According to VASP (PBEsol), GaP, doped with 10^17.5 cm⁻³ Zn and 10^17.3 cm⁻³ S, grown at 1000 °C with anion share 0 has a log₁₀(p/cm⁻³) of 17.01, a common logarithm of the compensating charge per cubic centimetre of 17.3, a log10 dopant solubility [cm^-3] of 19.87 and a supersaturation Δμ of -0.766 eV.
According to B3LYP-D3(BJ) energies with OrbMol vibrations in transition-state theory, GeMe3(OMe), 200 °C has a log₁₀(selectivity for oxide) of 6.87.
At the r2SCAN+D4 level, a (0001)-oriented hafnium nitride iodide surface (R-3m, rhombohedral) shows a VBM depth below vacuum of 5.3 eV.
According to r²SCAN, MgCu3 (Pmmn) has a crystal density of 6.86 g cm⁻³, an E<sub>compound</sub> − E<sub>competing</sub> phases of 57 meV per atom, an E<sub>coh</sub> of 3.39 eV per atom and a DOS at E<sub>F</sub> of 0.26 per eV per atom.
At the r²SCAN level, thallium hexafluoroantimonate (R-3, rhombohedral) shows a mean atomic volume of 16 Å³ per atom.
According to our DFT code (PBEsol), Si: silicon with 1 As and 1 B added, and 3 Si removed, structure 6da078 has a ΔE vs. initial structure of -0.24 eV.
At the r²SCAN level, antifluorite Be<sub>2</sub>Si shows an E<sub>form</sub> of 0.3 eV per atom.
At the VASP (HSE06, coarse mesh) level, the InAs system at a strain level of −2 percent shows a coefficient of radiative recombination (B) of 0.796 10⁻¹⁰ cm³/s, a log₁₀ C<sub>p</sub> (direct Auger) of -27.60 cm⁶/s and an energy of the lowest X or L valley above the Γ valley of 1.08 eV.
According to r2SCAN+U+rVV10, Ca2FeO3I (P4/nmm) has an energy of exfoliation of 16.6 meV Å⁻² and a non-dispersion part of the exfoliation energy of 3.1 meV Å⁻².
At the r2SCAN+rVV10 level, a (103)-oriented ThRh<sub>2</sub>Ge<sub>2</sub> surface (I4/mmm, tetragonal) shows an E<sub>vac</sub> − E<sub>F</sub> of 4.1 eV.
According to r2SCAN+rVV10, Y<sub>4</sub>CuSe<sub>3</sub> (I4/mmm, tetragonal) has a magnetic moment per atom of 0.0 Bohr magnetons per atom.
At the r²SCAN level, KPmF<sub>4</sub> (P4/mmm, tetragonal) shows an E<sub>form</sub> of -4.0 eV per atom.